First-principles data

Mg at the coincidence interface of Ru(0001) with Ti-terminated TiN(111) (one solute atom per 1.01 nm², matched at 16:13 surface cells, rotated by 13.9°, TiN strained by 0.3% and 0.3%) was studied in r2SCAN (remark: not checked against measurements; an idealized interface, with no sites tried inside the TiN; the conductor would break within itself first), where its E_seg^FS, solute from a bulk substitutional site in Ru to the TiN fracture surface (negative = binding) equals -1.03 eV.